Calculated properties

Crystal  Symmetry  Functional  Result
Ag2Zn2AlGaSe6  P1  HSE06  average distance d_avg from Al to the 4 nearest atoms 2.414 Å
orthorhombic Bi2AlGaO6  #27  r²SCAN  average distance d_avg from Al to the 4 nearest atoms 1.783 Å
orthorhombic Rb4Al5In  #44  HSE06  average distance d_avg from Al to the 4 nearest atoms 2.741 Å
orthorhombic Al4InP2Sb3  #44  r²SCAN  average distance d_avg from Al to the 4 nearest atoms 2.568 Å
orthorhombic Y6Ni6Al2Ga  #71  r²SCAN  average distance d_avg from Al to the 4 nearest atoms 2.519 Å
triclinic AlGa2Se3  #2  r2SCAN+D3(BJ)  average distance d_avg from Al to the 4 nearest atoms 2.434 Å
triclinic In2AlGaSe6  #1  r²SCAN  average distance d_avg from Al to the 4 nearest atoms 2.413 Å
Ca6Ir6Al2Ga  Immm  r²SCAN  average distance d_avg from Al to the 4 nearest atoms 2.517 Å
monoclinic Al3GaTeSeS2  #6  PBEsol  average distance d_avg from Al to the 4 nearest atoms 2.434 Å
orthorhombic Al3InO4  #38  r²SCAN  average distance d_avg from Al to the 4 nearest atoms 1.908 Å
Al2InAs3  Cmc21  HSE06  average distance d_avg from Al to the 4 nearest atoms 2.461 Å
monoclinic InAlGaP2As  #5  HSE06  average distance d_avg from Al to the 4 nearest atoms 2.409 Å; average distance d_avg from Ga to the 4 nearest atoms 2.413 Å
monoclinic Ga4AlIn3As4Sb4  #8  r²SCAN  average distance d_avg from Al to the 4 nearest atoms 2.611 Å; average distance d_avg from In to the 4 nearest atoms 2.717 Å
In2AlGa5P6Sb2  Pm  r²SCAN  average distance d_avg from Al to the 4 nearest atoms 2.517 Å; average distance d_avg from Ga to the 4 nearest atoms 2.473 Å
orthorhombic Al4In2PSb5  #39  r²SCAN  average distance d_avg from Al to the 4 nearest atoms 2.643 Å